Calculated properties

| Crystal | Symmetry | Functional | Result |
|---|---|---|---|
| trigonal SnPt3Te8 | P-3m1, no. 164 | r2SCAN+D3(BJ) | theoretical density 9.134 g cm⁻³; average nearest-neighbour interatomic distance 2.770 Å; unit-cell edge length a 4.068 Å; unit cell dimension c 21.88 Å; average of the 3 shortest interatomic distances from the Te site 2.772 Å |
| rhombohedral CuBr3 | R-3m, no. 166 | r2SCAN | theoretical density 4.791 g cm⁻³; average nearest-neighbour interatomic distance 2.629 Å; unit-cell edge length a 3.892 Å; unit cell dimension c 24.04 Å; average of the 6 shortest interatomic distances from the Cu site 2.637 Å |
| orthorhombic BeHgCuS3 | Imm2, no. 44 | r2SCAN | theoretical density 5.468 g cm⁻³; average nearest-neighbour interatomic distance 2.243 Å; unit-cell edge length a 3.607 Å; b-axis lattice constant 3.647 Å; unit cell dimension c 17.05 Å; average of the 4 shortest interatomic distances from the Cu site 2.256 Å |
| trigonal EuLaPd2As2 | P-3m1, no. 164 | PBEsol | theoretical density 8.443 g cm⁻³; average nearest-neighbour interatomic distance 2.717 Å; unit-cell edge length a 4.311 Å; unit cell dimension c 7.988 Å; average of the 12 shortest interatomic distances from the Eu site 3.181 Å |